| formula | symmetry | case | theory | remark | result |
|---|---|---|---|---|---|
| 8H-SiC | - | Cl_C (site 3 of 4), Cl doping level: 3.12% | GFN1-xTB (tight binding) | - | theoretical gap between filled and empty levels 0.000 eV |
| InAl3P3Sb | R3m | (11-20) surface, 10.1 Å film | HSE06 hybrid DFT | - | ionization potential 5.4 eV |
| Heusler FeCo2Ge | Fm-3m | Al substituting for Ge, 1 in 8 | PBEsol+DMFT | - | largest lasting moment of a d shell in the paramagnet 2.567 μB; largest instantaneous moment of a d shell 2.758 μB |
| Sb2Se2Te | R-3m | S_Se, 1/14 substitution | HSE06+D3(BJ) | - | theoretical widest gap near the Fermi level 0.770 eV; theoretical gap between filled and empty levels 0.770 eV |
| L12 Ni3Al | - | Ge_Al, Ge doping level: 11.1% | SCAN+rVV10 | - | density of states within about 0.4 eV of the Fermi level 0.591 states/eV per atom; spin polarisation near the Fermi level -46.85 %; net spin moment of the cell 7.999 μB; largest spin moment on one atom 0.337 μB |
| magnesium cadmium zinc telluride (MgCdZn2Te4) | R3m | v_Mg×, 32-atom simulation cell | r2SCAN meta-GGA | - | mean outward shift of the defect site's first shell of neighbours -0.146 Å; largest shift of a host atom 0.164 Å |
| strontium iron tantalum oxide (Sr2FeTaO6) | - | (010)-oriented film, ≈11 Å thick, O → S substitution at the outermost O sites | HISS | doubtful: the result may owe much to the strain of another method's geometry | net magnetic moment 0.4 μB per atom |
| In2Al3GaTe5Se | Cm | - | r2SCAN+D3(BJ) | - | hole mass (harmonic mean over directions) 0.472 m_e; energy of mixing from In2Ga4Te5Se and In2Al4Te5Se in the Cm structure -10.92 meV/atom |
| Mg-Cu-Zn compound MgCu2Zn10 | P-1 | Pt_Cu (site 2 of 2), 1/4 substitution | r2SCAN meta-GGA | - | density of states within about 0.4 eV of the Fermi level 0.260 states/eV per atom |
| Ti-Ru-Al compound TiRu3Al2 | P4/mmm | (110) facet, 8.5 Å slab | HISS | - | theoretical band gap 0.0 eV |
| davemaoite (CaSiO3) | Pm-3m | Gd_Ca, 1/8 substitution | DFT (PBEsol) | - | lattice constant a 3.594 Å; mean distance from the doped site to its 12 nearest neighbours 2.537 Å; change in volume per atom 1.991 % |
| V-Ga-Al compound VGa2Al8 | P-1 | (001) facet, 6.9 Å slab | MS-B86bl | - | work function 4.3 eV |
| K5RbBr6 | Cm | - | HSE06 hybrid DFT | - | volume 38 Å³ per atom |
| La2ZnCrO6 | R-3 | - | r2SCAN meta-GGA | - | formation energy -2.9 eV per atom |
| Ba-Pt compound Ba2Pt3 | C2/c | - | r2SCAN meta-GGA | - | density of states within about 0.4 eV of the Fermi level 0.343 states/eV per atom |
| beta-W-type Nb3In | - | Ta_In, 1/8 substitution | HSE12 | - | density of states within about 0.4 eV of the Fermi level 0.808 states/eV per atom |